DFT results

HSE06 on r2SCAN+rVV10 geometries run on 6-cation-layer unsupported (010) slab of polar Pmn2_1 HfO₂, 1 adsorbed H₂O per face per 26 Å² surface unit cell, indices based on a 3.4 × 5.1 × 3.8 Å unit cell (remark: not checked against measurements) finished: E − E_ref (ref.: bulk monoclinic P21/c with isolated H₂O at 0 K) = 243.0 meV per cation, relative energy of the parent bulk polymorph, referenced to bulk monoclinic P21/c = 135.6 meV per cation